DFT results

Within DFT (PBEsol), AgCuIn₂S₄ (#5) is found to have a configurational energy (I4̄2m ordering taken as zero) of 0.381 meV per atom.
Si3As4 (P-43m) was studied in GW (G0W0@PBE), where its computed direct gap Eg,dir equals 0.853 eV.